At the DFT-PBEsol level, indium antimonide (+2% [110] uniaxial strain, lateral dimensions fixed) shows a frequency of the lowest Γ-point optical mode (negative values denote imaginary frequencies) of 167.4 cm^-1.
According to PET-MAD-S 1.6 (machine-learned potential), Mo1 P4 Ta2 Zr1 (space group P3m1) has a frequency of the lowest Γ-point optical mode (negative values denote imaginary frequencies) of 98.33 cm^-1.